Computed values

1. silicon, Rh_i, charge 0, spin 1/2, about C2v symmetry, nucleus: Si with 4 Si at 2.35 to 2.36 Å, 4.53 Å from the atom with the most spin, mean of 4 alike: r2SCAN on HSE06 geometries (remark: sensitive to the k-mesh; the isotropic part lacks core polarization) isotropic HFCC of ²⁹Si -15.3 MHz, ²⁹Si anisotropic hyperfine parameter b (with A∥ = a + 2b) -2.27 MHz